Computed values

## step MoCl5* + B* → MoCl4* + BCl* on Mo(110) with a preadsorbed B coverage of 23.2 nm⁻², 1.12 nm² cell
rev-vdW-DF2 results
remark: this method missed its lab check on clean surfaces' barriers; the barrier may be too low, as DFT didn't follow the whole path; DFT didn't follow the whole path
activation barrier from the separately adsorbed reactants: 0.40 eV

## α-cristobalite SiO2(101) with 4.9 single silanols per nm², reaction O-Hf(C5H5)(NMe2)2* + NH2 → O-Hf(C5H5)(NMe2)(NMeCH2)* + NH3 (hydrogen abstraction by a radical; following O-H* + HfCp(NMe2)3 → O-Hf(C5H5)(NMe2)2* + HNMe2; the grafted Hf is bonded to one O of the surface), 1.63 nm² cell
r2SCAN+rVV10 results
remark: not checked against measurements; depends on whether the radical takes a hydrogen bond
activation barrier (from the adsorbed state): 0.06 eV
transition-state energy (relative to the separated reactants): -0.14 eV
reverse barrier (from the adsorbed products): 0.91 eV
overall barrier (largest rise from any state to a later one, desorption included): 0.27 eV

## InGaZnO4 (amorphous, quench rate = 270 K/ps), O atom (bonded to 1 In, 1 Ga and 1 Zn; 3.65 Å from the defect) at an O vacancy holding two H (charge 0; as two H on metals; the missing O was bonded to 2 In, 1 Ga and 1 Zn; nearest metals Ga at 1.8 Å, In at 2.2 Å, In at 2.3 Å, Zn at 2.3 Å and In at 3.6 Å)
LAK on r2SCAN geometries results
remark: such values missed their lab check; a learned potential made the glass
quadrupole coupling C_Q of ¹⁷O: 3.57 MHz

## reaction Ir(MeCp)(cod)(g) + 4/11 (CH3)3CNH2(g) → Ir(s) + 1.886 cod(g) + 4/11 HCN(g), cod: 1,5-cyclooctadiene
ωB97M(2) with measured sublimation enthalpies results
remark: the same calculation in ωB97M-V missed its lab check
reaction enthalpy at 298 K: 1.94 eV

## ZrO2 in the tetragonal P42/nmc structure with La replacing 6.25% of the cations, charge-balanced by vacancies on 1.56% of the O sites, clamped to the polar phase's (111) plane at -1% biaxial strain, in its own lowest orientation, one quasi-random Zr30La2O63 cell
r2SCAN+rVV10 results
remark: not checked against measurements
mean optical permittivity: 5.04

## β-Si3N4 in P63/m, No. 176, boron-phosphorus pair (B_Si–P_Si), charge 0, C1 symmetry, local vibrational mode: the 2nd highest of 6, mostly of atoms other than the defect's P and B, in a phonon gap
r2SCAN results
share of the mode's kinetic energy (on an N 1.69 Å from the defect's P): 0.39
share of the mode's kinetic energy (on the defect's P): 0.09
share of the mode's kinetic energy (on an N 1.67 Å from the defect's P, the higher in share of 2 such): 0.07
share of the mode's kinetic energy (on an N 1.67 Å from the defect's P, the lower in share of 2 such): 0.03
share of the mode's kinetic energy (on an N 1.58 Å from the defect's B): 0.03

## Ru in P63/mmc, No. 194, Ti_Ru–Ti_Ru defect pair, 96-site supercell, 2.83 Å apart, on lattice sites 2.71 Å apart, sharing 4 host neighbours
RPBE on rescaled r2SCAN geometries results
remark: the same calculation in r2SCAN missed its lab check on indium's pairs in Cu and Ag
binding energy (positive if they attract): -0.297 eV

## bare Si(100) slab with p(2×2) dimer buckling, N atom (bonded to 2 N) of intact adsorbed benzotriazole, coverage 0.85 per nm²
r2SCAN+rVV10 results
shortest bond length N-N: 1.32 Å
longest bond length N-N: 1.34 Å
height above the adsorbate-free surface's top heavy atom: 2.0 Å

## gas-phase dissociation SnCl2(OiPr)⁺ → SnCl2⁺ + OiPr
ωB97M-V//ωB97X-D3(BJ) results
remark: not checked against measurements; the ion is at best metastable
dissociation energy at 0 K: 3.24 eV

## gas-phase reaction FeH(CO)⁻ → FeH⁻ + CO
ωB97M-V//ωB97X-D3(BJ) results
remark: not checked against measurements; spin-contaminated
dissociation energy at 0 K: 1.27 eV

## an isolated pair of neutral Ga and In atoms, lowest electronic state found, the interaction energy over the bare nuclei's repulsion
scalar-relativistic r2SCAN results
remark: not checked against measurements
screening function (0.7 Å apart): 0.0226
screening function (0.8 Å apart): 0.0160
screening function (0.9 Å apart): 0.0114
screening function (1 Å apart): 0.00787
screening function (1.1 Å apart): 0.00538
screening function (1.2 Å apart): 0.00369

## Ge(100)-(2×1), with one OH and one H on each dimer, and every OH on the same side of the row, band of the O-H stretch of OH bonded to Ge (3 modes per cell) at the reacting site before the step O-H* + Hf(NEtMe)4 → O-Hf(NEtMe)3* + HNEtMe, 1.3 nm² cell
r2SCAN+rVV10 results
mean length of the stretching bonds: 0.965 Å
Cartesian force constant between the bond's two atoms (along the bond): 48.8 eV/Å²

## bare W(110), reaction HfCp(NMe2)3 → C11H22HfN3* + H* (by C-H scission; HfCp(NMe2)3 = (cyclopentadienyl)tris(dimethylamido)hafnium) at a full inhibitor layer of benzotriazole (bound by benzotriazole → C6H5N3*; 2.0 per nm²), 1.48 nm² cell
optB88-vdW//r2SCAN+rVV10 results
remark: not checked against measurements; an unconfirmed saddle
transition-state energy (relative to the separated reactants): -0.12 eV
activation barrier (from the adsorbed state): 1.22 eV
shift of the transition-state energy by the inhibitor (inhibited less uninhibited surface, each at its best site): 2.40 eV

## ion-pair production in the gas phase (e + FeH(CO)2 → CO⁺ + FeH(CO)⁻ + e)
CCSD(T)//ωB97X-D3(BJ) results
remark: not checked against measurements; a ground state's spin is unsure
thermochemical threshold energy at 0 K: 13.57 eV

## the gas-phase dissociative ionization e⁻ + MoCp2H → MoCpH + Cp⁺ + 2 e⁻
B2GP-PLYP-D3(BJ)//ωB97X-D3(BJ) results
remark: not checked against measurements; a ground state's spin is unsure
thermochemical threshold energy at 0 K: 13.42 eV

## 3R-MoS2 in R3m, Re on Mo's site
DD-RSH-CAM results
distance from the Re atom to its nearest neighbour, S (charge 0): 2.35 Å
displacement of the Re atom from the lattice site (charge 0): 0.09 Å

## vacuum-separated ZrO2 (111) slab containing 5 cation planes and constructed from the non-centrosymmetric orthorhombic structure (space group Pca2_1), polar axis c, with 2 × (O replaced by 2 F) on each face per 46 Å² cell
r2SCAN on r2SCAN+rVV10 geometries results
remark: not checked against measurements; includes the effect of the field from its faces' net charge; it may have no barrier to the lower form; only metastable
excess energy per surface area (mean of both faces, relative to the crystal and free HF and H2O at 0 K): -0.155 J/m²
energy relative to the bulk monoclinic (P21/c) phase and free HF and H2O at 0 K: 5.8 meV per cation
energy change from the bare film (per O replaced by 2 F, taking up HF and giving off H2O, negative if favorable): -2.146 eV

## gas-phase reaction Ni(dmap)2 + H → Ni(CH3N(CH2)CH2CH(CH3)O)(dmap) + H2, dmap: 1-dimethylamino-2-propoxide
PBE0-D3(BJ)//ωB97X-D3(BJ) results
remark: the same calculation in ωB97M-V missed its lab check on activation energies; spin-contaminated
activation enthalpy at 298 K (from separated reactants, doublet path): 14.8 kJ/mol

## H-terminated Si(100)-(2×1) (one H per dimer atom) vs. a-SiO2 (4.1 OH/nm²), initial uptake of tricarbonyl(trimethylenemethane)ruthenium after the inhibitor trimethoxy(propyl)silane (100 Pa; a full layer wherever it stays), precursor at 10 Pa
transition-state theory on r2SCAN+rVV10 (no better than guessing on published processes) results
remark: this method missed its lab check on sticking probabilities; first steps on ideal surfaces, not a film's selectivity; one patch of a glass that a learned potential made; the reference surface relaxed to a lower form; the slab has a lower form; this approach missed its lab check on selectivity; uptake on H-terminated Si is rough
log10 of the uptake rate on H-terminated Si over that on SiO2 (150 °C): -10.1

## chlorinated monoclinic HfO2(-111) surface at a Cl coverage of 9.2 nm⁻², reaction Hf* + 4 Cl* + 3 H2(g) → Hf vacancy + HfH3Cl(g) + 3 HCl(g) at a top Hf atom (originally bonded to 4 O and 3 Cl), 1.31 nm² cell
HSE06-D3(BJ)//r2SCAN+rVV10 results
remark: r2SCAN+rVV10 missed its lab check on which materials etch; includes the strain of a crowded layer; may include a rearrangement of the surface
overall reaction energy per atom removed: 7.99 eV

## organosilica glass (SiCOH) with Si:CH3 = 3:1 (model composition Si30C10O55H30), one CO molecule
transition-state theory on r2SCAN on r2SCAN+rVV10 geometries results
remark: not checked against measurements; the glass is a bond-switching model; uncertain by an order of magnitude or more; a real film may be far more permeable; in some cells the gas only turns or shifts at the saddle, or the top is approximate, as no saddle converged, or a lower path may be missing
log10 of the permeability in mol/(m s Pa) (dilute gas, 25 °C, median over 5 cells): -26.0
log10 of the permeability in mol/(m s Pa) (dilute gas, 200 °C, median over 5 cells): -21.8
log10 of the permeability in mol/(m s Pa) (dilute gas, 400 °C, median over 5 cells): -19.7

## V_N near the SiO2/GaN(1-100) interface, 1.8 Å into the GaN from interface 2, at a site bonded to 4 Ga
HSE06 results
remark: one site in one model
net spin moment (charge state 0): 1 μB
shortest distance across the vacancy, Ga-Ga (charge state 0): 2.76 Å
largest Hirshfeld spin of one atom, on Ga (charge state 0): 0.24 μB

## gas-phase dissociative ionization e⁻ + GeMe3(StBu) → GeMe2(StBu)⁺ + CH3 + 2 e⁻
r2SCAN-D4//ωB97X-D3(BJ) results
remark: not checked against measurements
thermochemical threshold energy at 0 K: 9.03 eV

## splitting of a free Ti(O)H2 molecule into neutral TiH2 and O fragments
r2SCAN-D4//ωB97X-D3(BJ) results
remark: not checked against measurements
bond dissociation energy at 0 K: 7.20 eV

## the gas-phase reaction TeH(OH) → Te + H2O
ωB97M(2)//PBE0-D3(BJ) results
remark: not checked against measurements; spin-orbit coupling is treated only roughly
reaction enthalpy at 298 K: 36.0 kJ/mol

## NbAs in I41md, No. 109, free-standing (001) nanofilm (thickness 1.77 nm), 12 atomic layers, unlike faces with the top one Nb-terminated, 300 K, current along the less conductive in-plane <100> axis
RPBE on rescaled r2SCAN geometries results
remark: not checked against measurements
ballistic conductance per width (Fermi level shifted by -0.2 eV): 8.85 G₀/nm
ballistic conductance per width (Fermi level shifted by -0.1 eV): 7.64 G₀/nm
ballistic conductance per width (Fermi level shifted by +0.1 eV): 4.76 G₀/nm
ballistic conductance per width (Fermi level shifted by +0.2 eV): 5.25 G₀/nm

## Mo3 cluster adsorbed on clean GaAs(110), lowest form found, including any reaction with the surface
rev-vdW-DF2 results
remark: the same calculation in r2SCAN+rVV10 missed its lab check; it reacts with the surface, and a lower structure may well be missing
binding energy per atom against isolated adatoms (positive if bound): 1.47 eV
energy per atom relative to the bulk metal: 1.86 eV
binding energy per atom against free atoms (positive if bound): 4.90 eV

## wurtzite AlN, silicon interstitial (Si_i)
r2SCAN results
remark: the spin is unsure; a lower state may be missing
unpaired electrons (charge +2): 0.0
unpaired electrons (charge -1): 1
unpaired electrons (charge -2): 0.0
local moment on the Si atom (charge -1, in its PAW sphere): 0.20 μB

## the aqueous equilibrium C2H2O4 ⇌ C2HO4⁻ + H⁺, ligand, in any protonation state: oxalate
ωB97M-V/SMD//B3LYP-D4 with 12 explicit outer waters results
remark: the method's mean absolute error on like measurements is 1.1 log units
pKa at 25 °C: 0.9
standard Gibbs energy of reaction at 25 °C: 5.0 kJ/mol

## the reaction Mo(NH3)I* → Mo(NH3)* + I* on Mo/N-terminated β-Mo2N(001)
RPBE//rev-vdW-DF2 results
remark: this method puts whole depositions too far uphill
reaction energy (each species adsorbed separately): -0.04 eV

## gas-phase reaction Nb(NtBu)H3 → Nb(NtBu)H2 + H
a collision-limit estimate on ωB97M-V//PBE0-D3(BJ) results
remark: not checked against measurements
log10 of an upper bound on the high-pressure rate constant in s⁻¹ (200 °C): -15.7
log10 of an upper bound on the high-pressure rate constant in s⁻¹ (300 °C): -9.9
log10 of an upper bound on the high-pressure rate constant in s⁻¹ (400 °C): -5.9

## gaseous AsEt⁻, doublet, anion of: ethylarsenic
ωB97X-D3(BJ) results
zero-point energy: 1.738 eV
lowest harmonic wavenumber: 234 cm-1
highest harmonic wavenumber: 3110 cm-1